When the elementary step HCOOH* → COOH* + H* on CO-covered Mo(110) with 7.1 preadsorbed CO per nm² (lateral cell area: 1.12 nm²) is calculated with rev-vdW-DF2 (remark: this method missed its lab check on clean surfaces' barriers; the barrier may be too high, as the path starts above the reactants' lowest state), the barrier height from the adsorbed reactant to the transition state is 0.42 eV, the E_a,rev (from separately adsorbed products) is 0.85 eV and the transition-state energy relative to that on the clean surface, both referenced to the gas phase is 0.27 eV.